Simulation summary

DFT-r2SCAN run on C_O + H near the interface of amorphous Al2O3 on amorphous InGaZnO4, depth in a-InGaZnO4 = 3.5 Å, relative to interface 2 (remark: one site in one model; the passivant doesn't stay bonded at the defect; this method missed its lab check) finished: O-H bond length (charge state +7) = 0.985 Å, harmonic O-H stretch wavenumber (charge state +7) = 3317 cm-1, anharmonic O-H stretch wavenumber (charge state +7) = 3019 cm-1, harmonic O-D stretch wavenumber (charge state +7) = 2415 cm-1, anharmonic O-D stretch wavenumber (charge state +7) = 2258 cm-1